Calculated properties

Q: What does LAK on r²SCAN geometries give for an O atom (bonded to 1 In, 2 Ga and 1 Zn; to 1 In, 1 Ga and 1 Zn without the defect; 3.26 Å from the defect) at interstitial H (charge -1; as a hydroxyl; nearest metals Ga at 2.4 Å, In at 2.7 Å, Ga at 2.7 Å, In at 2.9 Å and Ga at 3.2 Å) in amorphous InGaZnO4 (cooled at 3 K/ps) (remark: such values missed their lab check; a learned potential made the glass; it may ionize in a larger cell; metals trap two of the electrons, and in HSE06 such forms are almost never as stable as charge +1)?
A: The quadrupole coupling C_Q of ¹⁷O is -3.53 MHz.